Computed values

crystal; case; theory; remark; ¹⁷O C_Q [MHz]
amorphous InGaZnO4 of low density (5.24 g/cm³); "O atom (bonded to 2 In and 1 Ga; 2.87 Å from the defect) at an O vacancy (charge 0; the missing O was bonded to 2 In and 1 Zn; nearest metals In at 1.8 Å, Zn at 2.1 Å, In at 2.5 Å, Ga at 3.1 Å and Ga at 3.6 Å)"; LAK on r²SCAN geometries; "such values missed their lab check; a learned potential made the glass"; 5.36